Computed values

the gas-phase reaction Co(CO)2(NO)(NCMe) → Co(CO)2(NO) + MeCN, NCMe: acetonitrile | a collision-limit estimate on r²SCAN-D4//PBE0-D3(BJ) (remark: not checked against measurements; the program warned about an electronic state) | log10 of an upper bound on the high-pressure rate constant in s⁻¹ (200 °C) 4.8 | log10 of an upper bound on the high-pressure rate constant in s⁻¹ (300 °C) 7.1 | log10 of an upper bound on the high-pressure rate constant in s⁻¹ (400 °C) 8.7
gaseous BiMe2(NiPr2) | PBE0-D3(BJ) | dipole moment 0.52 D | HOMO energy -5.55 eV | calculated HOMO-LUMO gap 5.29 eV | zero-point energy 697.4 kJ/mol | standard entropy at 298 K 530 J/(mol K) | harmonic wavenumber of the strongest infrared band 1230 cm-1
all-amorphous HfO2-on-SiO2 stack, O atom (bonded to 3 Hf at 2.04 to 2.16 Å; 1.8 Å from the defect's centre; 3.4 Å into the amorphous HfO2 from the interface) at an O vacancy (charge +2; 2.7 Å into the amorphous HfO2 from the interface) in a stack | PBEsol ΔSCF on HSE06 geometries (remark: atoms' shifts narrowly missed their lab check; one small model of the interface; includes a wider rearrangement of the stack) | core-level O 1s binding-energy shift (relative to the same atom without the defect) 0.75 eV | initial-state part of the O 1s shift (relative to the same atom without the defect) 0.87 eV | final-state (screening) part of the O 1s shift (relative to the same atom without the defect) -0.12 eV
gaseous ZnEtCl, name: chloro(ethyl)zinc | ωB97X-D3(BJ) | Zn-C distance (center to ligand) 1.936 Å | Zn-Cl distance 2.109 Å | C-Zn-Cl angle 180 degrees
gaseous TaOF2⁻, singlet, anion of: difluorooxotantalum | ωB97X-D3(BJ) | Hirshfeld charge on the Ta atom 0.14 e | Hirshfeld charge on the O atom -0.51 e | Hirshfeld charge on each F atom -0.31 e
low-density a-InGaZnO4 model with ρ = 5.24 g·cm⁻³, Ga atom (with a share of the trapped electrons; neighbours O at 1.88, 1.91 and 1.93 Å; nearest metal Zn at 2.51 Å; 1.46 Å from the defect) at an O vacancy (charge 0; the missing O was bonded to 1 In, 1 Ga and 1 Zn; nearest metals Ga at 1.5 Å, Zn at 1.7 Å, In at 2.3 Å, Zn at 3.0 Å and Zn at 3.2 Å) | LAK ΔSCF on r²SCAN geometries (remark: not checked against measurements; a learned potential made the glass; the structure isn't a minimum in HSE06) | core-level Ga 2p binding-energy shift (relative to its element's mean in the defect-free film) -0.40 eV
CO2 adsorbed on amorphous Al2O3 with 7.2 F per nm², associative (non-dissociative) adsorption at 0.90 nm⁻² | r²SCAN+rVV10 in VASP (remark: not checked against measurements; one small patch, and a learned potential made the glass; the surface is metastable, as it has a lower form) | adsorption energy (negative if bound) -0.58 eV
unmodified molybdenum (110), ordered monolayer of the alkyne C6H10 (R-C≡CH → RCC* + ½ H2, R = butyl), molecular coverage 3.58 nm⁻², 1 per periodic cell | BEEF-vdW on rev-vdW-DF2 geometries (remark: not checked against measurements) | reaction energy per molecule (from the uncoated surface and the gas, negative if favourable) -3.23 eV | work function of the uncoated surface 4.79 eV
rhombohedral ordered PbZr0.5Ti0.5O3 in R3m, Nb_Zr | hybrid DFT (HSE06) (remark: this method missed its lab check) | highest stable charge 1 e
A15 IrMo3 | DFT (r2SCAN) (remark: not checked against measurements; the lattice has imaginary phonons at 295 K in one or more functionals) | share of the projected density of states at the Fermi level (Mo s orbitals) 3 % | share of the projected density of states at the Fermi level (Mo p orbitals) 2 % | share of the projected density of states at the Fermi level (Mo d orbitals) 70 % | share of the projected density of states at the Fermi level (Ir d orbitals) 25 %
TiNI_ad → TiN_ad + I_ad on the (100) facet of TiN terminated by both N and Ti | rev-vdW-DF2 (remark: this method missed its lab check; no saddle was found on the path) | energy of the proposed path's top above the adsorbed reactant 1.03 eV
Si(100)-(2×1), with one Cl on each dimer atom, reaction Cl* + B2H6 → H* + B2H5Cl, 1.18 nm² cell | optB88-vdW//r²SCAN+rVV10 (remark: r2SCAN+rVV10 missed its lab check on barriers) | activation barrier (from the adsorbed state) 1.86 eV | transition-state energy (relative to the separated reactants) 1.61 eV